First-principles data

TiNbCN (R3m), Hf substituting for Ti, 1 in 7 by PBEsol -> lattice constant a 3.076 Å, lattice constant c 15.21 Å, mean distance from the doped site to its 6 nearest neighbours 2.201 Å, change in volume per atom 1.673 %
BiTeI (P3m1), freestanding sheet, 2-layer slab by LDA (remark: doubtful) -> electron affinity 4.79 eV
phenacite-type Ge3N4, (0001)-oriented surface, 4.7 Å thick film by PBEsol -> electron affinity 5.67 eV
intermetallic Be3Cu (C2/m), (001)-oriented surface, 19.3 Å thick film by LDA -> density of states within about 0.2 eV of the Fermi level 0.153 states/eV per atom
D019 Zr3Al, (0001)-oriented surface, 10.0 Å thick film by r2SCAN -> mean distance to the nearest neighbour 2.981 Å, distance between the film's outermost nuclei 7.455 Å, shortest distance between two atoms 2.978 Å
HfZrGeSi3N8 (Pm) by PBE -> mean electron mass 1.03 m_e
Li6O2ClBr (P4/mmm), neutral antisite Br on the Cl sublattice (Br_Cl), 40-atom simulation cell by r2SCAN -> mean outward shift of the defect site's first shell of neighbours 0.027 Å, largest shift of a host atom 0.029 Å
barium iodide (BaI2) (Pnma) by PET-OMAD-S (machine-learned potential) -> energy of formation -1.95 eV/atom; vs measured: formation enthalpy = -2.08 eV/atom (298 K)
MgCdTe2 (P3m1), (11-20) surface, 6.9 Å film by r2SCAN -> ionization energy 5.88 eV
intermetallic Ti3Nb3Bi2 (R32), (10-10)-oriented surface, 10.8 Å thick film by PBEsol -> mean distance to the nearest neighbour 2.692 Å, distance between the film's outermost nuclei 9.132 Å, shortest distance between two atoms 2.568 Å
SiGe (C2/c), (001)-oriented surface, H-passivated thin film, t = 7.2 Å by PET-OMAD-S (machine-learned potential) -> surface energy relative to the bulk and H2 molecules 0.243 J/m²
zirconium nitride (ZrN) (P63/mmc), at a (0001) biaxial strain of +0.8% by PBEsol -> lattice constant a 3.190 Å, lattice constant c 5.420 Å